DFT results

| Compound | Space group | Case | Functional | Remark | Result |
|---|---|---|---|---|---|
| ZnSe | F-43m | 30° Shockley partial, Burgers vector 1/6⟨112⟩, line along ⟨110⟩, glide plane (111), core structure: glide set, unreconstructed, dipole array with cores 19 Å apart | r2SCAN meta-GGA | not checked against measurements | lower end of the bond-angle range at the Se core 84 °; widest bond angle at the selenium core 136 °; min. ΔV_Voronoi/V_bulk, Se core -2.3 %; max. ΔV/V_bulk of the atomic Voronoi cells at the Se core 9.3 % |
| the gas-phase dissociative electron attachment e⁻ + Si(SiMe3)F3 → SiF3 + SiMe3⁻ | - | - | ωB97M-V//ωB97X-D3(BJ) | not checked against measurements | thermodynamic threshold (T = 0 K) 2.91 eV |
| clean (0001) surface of ruthenium | - | reaction [C6H6N]* + HfCp2Cl2 → Cl* + [C6H6N]Hf(C5H5)2Cl* (HfCp2Cl2 = dichlorobis(cyclopentadienyl)hafnium) at a full inhibitor layer of aniline (bound by aniline → C6H6N* + ½ H2; 1.9 per nm²), surface cell area 1.57 nm², p = 10 Pa | transition-state theory on optB88-vdW//r2SCAN+rVV10 | not checked against measurements; with estimated vibrations | log10 of the rate constant from the adsorbed state in s⁻¹ at 250 °C 9.4 |
| In-Ga-Zn oxide (amorphous, 2:1:1 metal atomic ratio) | - | O atom (bonded to 1 In, 1 Ga and 1 Zn; 2.65 Å from the defect) at an O vacancy holding two H (charge +2; as one H on metal and a hydroxyl; the missing O was bonded to 2 In and 2 Zn; nearest metals Zn at 1.9 Å, In at 2.2 Å, In at 2.2 Å, Zn at 2.6 Å and Zn at 3.5 Å) | LAK on r2SCAN geometries | such values missed their lab check; a learned potential made the glass | ¹⁷O quadrupolar coupling constant C_Q 4.28 MHz |
| bare Mo(110) | - | ordered monolayer of the phosphonic acid C6H6F9O3P (R-PO(OH)2 → RPO3H* + ½ H2, R = 1H,1H,2H,2H-perfluorohexyl) | rev-vdW-DF2 | not checked against measurements; a small difference, which magnifies errors | grafting energy per additional molecule between grafting densities of 2.38 and 2.86 nm⁻² (negative = favourable) -3.0 eV; grafting energy per additional molecule between grafting densities of 2.86 and 3.58 nm⁻² (negative = favourable) -3.1 eV |
| reaction MoCl4* + H* → MoCl3* + HCl* on Si-terminated tetragonal MoSi2(112) | - | - | rev-vdW-DF2 | this method puts whole depositions too far uphill | reaction energy with each species adsorbed separately -0.37 eV |
| InGaZnO4 in the amorphous phase | - | In atom (neighbours O at 2.04, 2.11 and 2.12 Å; H at 1.71 Å; nearest metal In at 3.23 Å; 1.71 Å from the defect) at an O vacancy holding one H (charge -1; as H on metal; the missing O was bonded to 3 In and 1 Zn; nearest metals Zn at 1.6 Å, In at 1.9 Å, In at 2.4 Å, In at 2.4 Å and Ga at 3.5 Å) | LAK on r2SCAN geometries | such values missed their lab check, which had only other elements; a learned potential made the glass; metals trap two of the electrons, and in HSE06 such forms are almost never as stable as charge +1 | ¹¹⁵In quadrupolar coupling constant C_Q -399 MHz; η (EFG) 0.63 |
| TiN (100), bare | - | MoCl5 adsorbed on a full inhibitor layer of 1-hexyne (bound by BuCCH → C6H9* + ½ H2; 5.6 per nm²), less one molecule per cell,, surface cell area 1.78 nm², p = 10 Pa | transition-state theory on r2SCAN+rVV10 | not checked against measurements; the adsorbed precursor is ionized, so this holds only at about one per cell; with estimated vibrations | log10 of the equilibrium fractional coverage of the molecular (non-dissociated) precursor state at 400 °C, ignoring its reactions -1.2 |
| the reaction AlH(CH3)2F* + TiF3* → Ti(CH3)F3* + AlH(CH3)F* on Al-terminated Al3Ti(110) | - | - | rev-vdW-DF2 | this method puts whole depositions too far uphill | reaction energy with each species adsorbed separately -0.68 eV |
| interstitial chlorine in amorphous indium gallium zinc oxide (In:Ga:Zn = 1:3:2) | - | at a site where it rests at charge -1 as a chloride ion, with Cl bonded to Zn at 2.37 Å, Ga at 2.60 Å, In at 2.89 Å, Fermi level at the conduction band minimum, against ½Cl2 | DD-PBE0 | a learned potential made the glass; not checked against measurements; one site in one model | formation energy of the defect in the -1 charge state -1.91 eV |
| Si(111), with one H on each top Si atom | - | etch step (*Si)SiH(OH)2 + HF(g) + H2O(g) → *SiH + H2O(g) + SiHF(OH)2(g) (HF breaking the last Si-Si back bond, with H2O as the proton's relay), 1.15 nm² cell | transition-state theory on RPBE//r2SCAN+rVV10 | r2SCAN+rVV10 missed its lab check on barriers; a lower path may exist | log10 of the unimolecular rate constant in s⁻¹ at 25 °C, adsorbed state to transition state -22.2; log10 of the unimolecular rate constant in s⁻¹ at 250 °C, adsorbed state to transition state -7.7; log10 of the unimolecular rate constant in s⁻¹ at 600 °C, adsorbed state to transition state 0.0 |
| In-Ga-Zn oxide (amorphous, 5:1:6 metal atomic ratio) | - | O atom (of a hydroxyl; neighbours Zn at 2.09 Å (which has 4 O), In at 2.32 Å (6 O), In at 2.39 Å (5 O); H at 0.968 Å; 0.97 Å from the defect) at interstitial H (charge +1; as a hydroxyl; nearest metals Zn at 2.6 Å, In at 2.7 Å, In at 2.7 Å, In at 2.9 Å and Zn at 2.9 Å) | HSE06 ΔSCF on r2SCAN geometries | a learned potential made the glass; without the cell's charged background, about 0.2 eV higher per unit of positive charge | O 1s XPS binding energy shift vs. the mean over O atoms in the defect-free film 2.00 eV |